Calculated properties

| compound | symmetry | method | G-modulus [GPa] | Young's modulus (Y) [GPa] |
|---|---|---|---|---|
| YZnSn | P3m1 | r²SCAN | 43 | 107 |